formula, symmetry, system, theory, remark, result, lab value
lithia, "Fm-3m, no. 225", "(111) surface, 8.0-Å-thick slab", r2SCAN, -, computed band gap 3.40 eV, bulk Li2O (Fm-3m): band gap = 8.0 eV (single crystal)
AgInSn, "P3m1, no. 156", -, PBE, without LO-TO splitting, highest Γ-point phonon frequency 114 cm-1, -
CrSiTe3, -, sheet, HSEsol, -, ionization potential (IP) 5.46 eV, -
Ga4Se3S3, "P1, no. 1", -, RPBE, doubtful: it includes the strain energy of another functional's geometry, mixing enthalpy with respect to Cc Ga2Se3 and Cc Ga2S3 13.29 meV atom⁻¹, -
SnSi2Ge3, Pmn21, -, r2SCAN, -, formation energy per atom 0.06 eV/atom, -
D022-TiGa3, -, "(100) surface, 3.8-Å-thick slab", MACE-MPA-0 (machine-learned potential), -, surface energy σ 1.24 J/m^2, -
Al3PN2, "Cmc21, no. 36", "(110) surface, 10.1-Å-thick slab", HSE06, -, ionization potential (IP) 6.20 eV, -
potassium niobium oxide, "Pm, no. 6", "Re incorporated on the Nb sublattice (ReNb), doped at 1 in 6, biaxially strained by +2.25% in the (001) plane", LDA, -, cell length b 4.036 angstrom; lattice parameter c 4.036 angstrom; change in cell volume per atom -0.270 %, -